When a 2-atom Co cluster on Si(111), with one CH3 on each top Si atom (lowest form found, unreacted with the surface) is calculated with r2SCAN+rVV10 (remark: this method missed its lab check; an atom lies within the surface; may include a change of the surface itself; a much lower form may have been missed; the flat form isn't level), the Eb = [n E_adatom/slab − E_cluster/slab − (n − 1) E_slab]/n is 0.33 eV and the reaction energy for cluster(N) → cluster(N−1) + isolated adatom, all adsorbed is 0.65 eV.